First-principles data

MgMnPt4Al2 (space group R-3m, rhombohedral) by r²SCAN => Mn 3d PDOS per atom integrated over occupied states 5.5, centre of gravity of the occupied Mn 3d states with respect to the Fermi energy -3.35 eV, Pt 5d PDOS per atom integrated over occupied states 9.2, centre of gravity of the occupied Pt 5d states with respect to the Fermi energy -3.96 eV, Al 3p PDOS per atom integrated over occupied states 2.5, centre of gravity of the occupied Al 3p states with respect to the Fermi energy -4.56 eV